HSE06 hybrid DFT run on Rb2VIBr5 [#44] finished: theoretical E_g = 1.13 eV
HSE06 hybrid DFT run on C13H12AlCl3N2 [P-1] finished: theoretical E_g = 4.00 eV